Calculated properties

4-fold vacancy in ZrO2 (Δμ(O) = −2 eV) / VASP (HSE06 single points, Freysoldt) / relaxation energy of the first electron: 1.25 eV / optical depth of the first electron: 3.23 eV / correlation energy U: 0.326 eV / binding energy: 0.000 eV
Zn-doped AlSb (10^18.7 cm⁻³) grown at 680 °C with an anion share of 0.5 / HSE (33% exact exchange) defect energies in mass action / log10 of the holes per cm³: 18.70 / log10 of the compensating charge per cm³: 13.66 / supersaturation: -0.438 eV
penroseite (NiSe2) / r2SCAN+rVV10 / density: 6.69 g/cm³ / energy above competing phases: -42 meV/atom / cohesive energy: 3.78 eV/atom / states at Fermi level: 0.18 per eV per atom; vs measured: density = 6.72 g/cm³ (pyrite, powder, 298 K, pycnometry)
MoMnP (Pnma, no. 62) / r²SCAN / density: 7.92 g/cm³ / cohesive energy: 4.59 eV/atom / states at Fermi level: 0.445 per eV per atom
Ce(NH2)N (01-2) surface (P-1, no. 2) / r2SCAN+rVV10 / ionization energy: 3.84 eV
Tl3SbO3 (0001) surface (P-3, no. 147) / HSE06, with the vacuum from r2SCAN+rVV10 / ionisation energy by HSE06: 4.14 eV / electron affinity by HSE06 at the most stable face: 2.65 eV
Ba2Rh3Cu (R-3m, no. 166) / r²SCAN / density: 8.90 g/cm³ / cohesive energy: 4.19 eV/atom / states at Fermi level: 0.498 per eV per atom
GaAs doped to 10^19.5 cm⁻³ with zinc, grown at 500 °C in 10^−1 bar of hydrogen with the anion chemical potential a fraction 0.6 of the way from the anion-poor to the anion-rich limit, and subsequently annealed at 400 °C / our DFT code (r2SCAN) (remark: in holes, at the solubility limit) / log10 of the doping limit per cm³: 20.26
cubic SrF2 / r²SCAN / net moment: 0.00 μB/atom
Sr3Y5Pt8 (111) surface (Pm-3m, no. 221) / r²SCAN / surface energy: 1.04 J/m2
Lu2YPt (Pnma, no. 62) / BEEF-vdW / net moment: 0.00 μB/atom
P-doped (10^17.85 cm⁻³) MoS2 alloyed with 15% WS2 and grown at 650 °C with an anion share of 0.67 / VASP (PBEsol with hybrid band edges) / log10 of the holes per cm³: 16.37 / log10 of the solubility per cm³: 16.95 / supersaturation: 0.285 eV
0.5-micrometre layer of Ga4As3P containing 1 × 10¹⁵ dopant atoms per cubic centimetre / PBE phonon scattering with HSE06-matched bands in an energy-diffusion equation / electrons' drift velocity at breakdown: 0.557 10⁷ cm/s
ordered CsI0.5Br0.5 (P4/mmm, no. 123) / HSE06 / computed least direct gap: 5.01 eV
Ti2Co2Ga10H (I4mm, no. 107), no spin / r²SCAN / energy of formation: -0.23 eV/atom
Al26Ga22N48 containing carbon as an impurity / VASP (PBEsol, Makov-Payne) / (+/−) depth: -0.0698 eV / correlation energy U: 0.228 eV
PbSb2O6-type SrSb2O6 (P-31m) / r2SCAN+rVV10 / hole self-trapping energy: 0.77 eV / depth of the self-trapped hole's level: 2.03 eV
thin Br–Si4–H layer carrying 2.2×10¹³ excess electrons per square centimeter under 2.5% compression / VASP (PBE, rigid bands) / Stark shift of the gap: 29 meV / gate voltage: 1.73 V / capacitance-equivalent thickness: 1.47 nm
Au deposited at 300 K and 0.01 ML/s on Pd(100) under +2% strain / VASP (PBE) / terrace barrier: 0.644 eV / descent barrier: 0.518 eV / log10 of the islands per cm²: 12.88 / seed left bare at 1 ML: 3.80 % / atoms swapped into the seed: 0.1 %
defect chalcopyrite HgGa2Se4 (I-4, no. 82) / optB86b-vdW / computed band gap: 0.84 eV; vs measured: band gap = 1.95 eV (single crystal, photoelectric measurements)
CaGeCl6 (P312, no. 149) / HSE06 / computed least direct gap: 3.89 eV
NiAsSe (100) surface (P2_13, no. 198), no spin / r²SCAN / surface energy: 0.53 J/m2
TaCrSi (Pnma, no. 62) / r²SCAN / largest atomic moment: 2.25 μB / magnetisation: 0.00 T / size of the spin polarisation at Fermi level: 0.0 % / lead of parallel spins over the best other order: -126 meV per magnetic atom
ReNiP (P-62m, no. 189) / r²SCAN / volume: 11.8 Å³/atom
(001) surface of Ge-containing Si at +1.5% strain and a relative Cl chemical potential of −0.07 eV / VASP (PBE) / surface energy: 0.397 J/m² / clearing potential: -0.885 eV / mean surface stress: 0.208 N/m / distance to a phase boundary: 0.81 eV
alpha-NaNH2 (Fddd, no. 70) / HSE06 / computed least direct gap: 3.32 eV
HfO2: monoclinic HfO2 with 2 N and 1 Si added, and 1 Hf and 1 O removed, structure eeaa5c / r²SCAN / energy from the start: -1.04 eV
ThCu2As2 (Pnma, no. 62), no spin / r2SCAN+rVV10 / energy of formation: -0.77 eV/atom
2e15 cm-3 doped 3C-BP of thickness 12 µm / Quantum ESPRESSO (PBE) (remark: an upper limit) / log10 of the tunnelling current at breakdown: -20 A/cm²
rock-salt PbTe (Fm-3m) / r²SCAN / energy of formation: -0.50 eV/atom; vs measured: formation enthalpy = -69.5 kJ/mol
LiBaCoGe (P2_1/m, no. 11) / GGA-PBE / energy of formation: -0.26 eV/atom
O3-type NaCoO2 / r2SCAN+rVV10 / computed band gap: 1.78 eV